Simulation summary

| Compound | Space group | Case | Theory | Theoretical E_gap [eV] |
|---|---|---|---|---|
| Ge5Si7C4 | Pm | at 20 GPa | revTPSS | 0.00 |